Calculated properties

We ran r2SCAN on HSE06 geometries on the complex formed by F on the N site and a Ga monovacancy in gallium nitride (GaN) (charge 0, spin 1/2, about C1 symmetry, nucleus: Ga with 4 N at 1.94 to 1.95 Å, 4.74 Å from the atom with the most spin) and found that its ⁶⁹Ga quadrupole coupling constant is 1.53 MHz and its integrated spin magnetization in the atom's Voronoi volume is 0.003 electrons.